DFT results

* Cs2O2 (Immm, #71), Cs-site vacancy: r2SCAN+rVV10 with HSE06 band edges (remark: further charges may be stable) number of unpaired electrons per defect of charge 0 1, number of unpaired electrons per defect of charge -1 0.00
* BaY2O4 (Pnma), interstitial Ba: r2SCAN with HSE06 band edges (remark: further charges may be stable) number of unpaired electrons per defect of charge +2 0.00, number of unpaired electrons per defect of charge +1 1
* ferroelectric LiNbO3, Nb on the Li site: r2SCAN with HSE06 band edges (remark: further charges may be stable) number of unpaired electrons per defect of charge +4 0.00, number of unpaired electrons per defect of charge +3 1, number of unpaired electrons per defect of charge +2 0.00
* CdAlSbS (R3m, #160), Cd-site vacancy: r2SCAN+rVV10 with HSE06 band edges (remark: further charges may be stable) number of unpaired electrons per defect of charge -1 1, number of unpaired electrons per defect of charge -2 0.00
* cubic SrTiO3 (Pm-3m, #221), Cr dopant on a Sr site: r2SCAN with HSE06 band edges (remark: further charges may be stable; The perfect crystal gains by a distortion that a defect or a carrier set off in another calculation, so it is probably unstable at 0 K, and these numbers are for the undistorted form) number of unpaired electrons per defect of charge +4 0.00, number of unpaired electrons per defect of charge +3 1, number of unpaired electrons per defect of charge +1 3, number of unpaired electrons per defect of charge 0 4
* Hg2(AsO4)F (C2/c, #15), O on the F site: r2SCAN with HSE06 band edges number of unpaired electrons per defect of charge +1 2, number of unpaired electrons per defect of charge 0 1, number of unpaired electrons per defect of charge -1 0.00
* Cu2Ga2TeS3 (C2, #5), S-site vacancy, Wyck. 4c, x/a = 0.25, y/b = 0.28, z/c = 0.75: r2SCAN with HSE06 band edges (remark: further charges may be stable) number of unpaired electrons per defect of charge 0 0.00, number of unpaired electrons per defect of charge -1 1, number of unpaired electrons per defect of charge -2 0.00
* BaHfSi3O9 (P-6c2), N on O's site, site 6k at 0.42 0.28 0.25: r2SCAN with HSE06 band edges (remark: further charges may be stable) number of unpaired electrons per defect of charge 0 1, number of unpaired electrons per defect of charge -1 0.00